Crystal & System & Functional & Remark & Segregation energy relative to the most stable bulk Ru site (negative = bound) [eV] \\
\hline
O atom in an interstitial site of the asymmetric 86° (8 $\bar{9}$ 1 5)/(4 $\bar{3}$ $\bar{1}$ $\bar{1}$5) GB in hcp Ru & stability rank 27 (of 143 sites, from the most stable down) by ML interatomic potential, 0.97 solute atoms per nm² of area & RPBE & not checked against measurements & -1.64 \\